Calculated properties

monoclinic BiSb3SeTe5 (Pm)
functional: rev-vdW-DF2
mixing energy relative to Sb4SeTe5 and Bi4SeTe5 in the P2/m structure: 2.524 meV per atom